Simulation summary

| Crystal | Symmetry | Theory | Remark | Result |
|---|---|---|---|---|
| monoclinic NpIn2I4Br2 | C2/m, #12 | r2SCAN+rVV10 | - | CBM effective mass 6.00 mₑ |
| orthorhombic GaPt14Mn | Amm2, #38 | r2SCAN | - | heat of formation -0.20 eV/atom |
| NaSr2InCl6 | R3 | r2SCAN+rVV10 | - | DOS effective mass md* of the conduction band 1.1 mₑ; effective density of states in the conduction band at 300 K 3e+19 per cm³; energy of the next conduction band above the lowest one 1.15 eV; hole effective mass 5.8 mₑ; DOS effective mass m*_DOS (holes) 9.2 mₑ; hole effective density of states (Nv) at 300 K 7e+20 per cm³ |
| Sr2CaYTe4 | P2/m | r2SCAN+rVV10 | - | C46 15.1 GPa |
| rhombohedral In2Cu9Y | R-3m, #166 | r2SCAN | - | Y 4d projected DOS at the Fermi level (states/eV per Y atom) 1.01; Cu 3d projected DOS at the Fermi level (states/eV per Cu atom) 0.12; In 5s projected DOS at the Fermi level (states/eV per In atom) 0.066; In 5p projected DOS at the Fermi level (states/eV per In atom) 0.48 |
| orthorhombic GaKRb2As2 | Ibam, #72 | HSE06 | - | computed energy band gap 1.24 eV |
| tetragonal AlZnCo2 | P4/mmm, #123 | r2SCAN | - | spectral width of the indefinite-permittivity range 0.00 eV; ⟨ε2^inter⟩ (800–2500 nm) 20 |
| cubic AgNi4Y | F-43m, #216 | r2SCAN | - | C11 232 GPa; C12 109 GPa; C44 76.0 GPa |
| C8H20NiO8 | P-1 | r2SCAN+rVV10 shifted to the HSE06 gap | - | direct absorption edge (α = 1 μm⁻¹) 6.29 eV; computed absorption onset energy minus bandgap 0.19 eV; direct absorption edge (α = 10 μm⁻¹) 7.42 eV; optical absorption coefficient for vertical transitions at a wavelength of 589 nm 0.00 per μm; ideal PCE at 0.5 μm absorber thickness (direct transitions only) 0.0 % |
| rhombohedral Sn4Pt3 | R-3m, #166 | r2SCAN | - | heat of formation -0.53 eV/atom |
| orthorhombic MnCu3Se2S2 | Cmm2, #35 | r2SCAN | - | energy above hull (E_hull) 45 meV/atom; atomisation energy per atom 3.65 eV/atom; ρ 4.66 g cm⁻³ |
| hexagonal AuKCsH3 | P63/mmc, #194 | r2SCAN | - | volume per atom 22.6 Å3/atom |
| triclinic ScCsH2As2O8 | P-1, #2 | r2SCAN | - | hole effective mass at 13° from the normal to the ac plane 15 mₑ; hole effective mass at 16° from the c axis 39 mₑ |
| monoclinic Au4RhSc | C2/m, #12 | r2SCAN | - | wavelength of the dip in reflectivity 470 nm; reflectance at the dip minimum 48 % |
| tetragonal AlGa4Mg2 | I4/mmm, #139 | r2SCAN | - | plasma energy ħω_p 5.00 eV; √⟨v_F²⟩ 8.89 ×10⁵ m/s; interconnect figure of merit ρλ 18.6 ×10⁻¹⁶ Ω m²; smallest principal plasma frequency 3.97 eV; maximum plasma frequency 5.44 eV; product of resistivity and electron mean free path along the most favourable axis 16.1 ×10⁻¹⁶ Ω m² |
| monoclinic NiMn3As4 | P2/m, #10 | r2SCAN | - | volume per atom 16.2 Å3/atom |
| rhombohedral Pt8MgY3 | R3m, #160 | r2SCAN | - | plasma energy ħω_p 3.31 eV; √⟨v_F²⟩ 4.26 ×10⁵ m/s; interconnect figure of merit ρλ 19.9 ×10⁻¹⁶ Ω m²; smallest principal plasma frequency 3.29 eV; maximum plasma frequency 3.36 eV; product of resistivity and electron mean free path along the most favourable axis 19.5 ×10⁻¹⁶ Ω m² |
| orthorhombic InTi4Zr | Cmmm, #65 | r2SCAN | - | ε′(633 nm) -1.9; imaginary relative permittivity (2nk) at 633 nm 26 |
| monoclinic USm2Sr3N6 | C2/m, #12 | HSE06 | 4f levels left out | computed lowest direct bandgap 2.22 eV; computed electronic band gap Eg with SOC included 1.93 eV; computed minimum vertical band gap in the presence of SOC 1.99 eV |
| Hf3ZrNi2 | Fmm2 | r2SCAN | - | spectral width of the indefinite-permittivity range 0.00 eV; ⟨ε2^inter⟩ (800–2500 nm) 66 |
| TlZnScF6 | Imma | r2SCAN shifted to the HSE06 gap | - | static index of refraction (electronic only) 1.55; high-frequency dielectric constant 2.39; 589 nm refractive index 1.56; Δn (long-wavelength limit) 0.006; optical anisotropy Δn (589 nm) 0.005; νd 53 |
| tetragonal CrNiAsO6 | P42nm, #102 | r2SCAN+U | - | Ni 3d orbital occupancy per atom 8.1; barycentre of the filled part of the Ni 3d band referenced to the Fermi energy -3.37 eV; Cr 3d orbital occupancy per atom 3.9; barycentre of the filled part of the Cr 3d band referenced to the Fermi energy -3.59 eV; As 4s orbital occupancy per atom 0.6; barycentre of the filled part of the As 4s band referenced to the Fermi energy -10.33 eV |
| monoclinic Sn4In2Ba3 | C2/m, #12 | r2SCAN | - | ε′(633 nm) 11; imaginary relative permittivity (2nk) at 633 nm 22 |
| hexagonal Ag2Mg3Ca | P6/mmm, #191 | r2SCAN | - | heat of formation -0.18 eV/atom |